Computed values

Task: estimate the DFT-r2SCAN result for Fe<sub>6</sub>GeSi (P4/mmm, #123).
Answer: net magnetization 1.78 μB per atom

Task: estimate the r2SCAN+U+rVV10 result for FeCl<sub>2</sub>F (Immm, #71).
Answer: net magnetization 0.00 μB per atom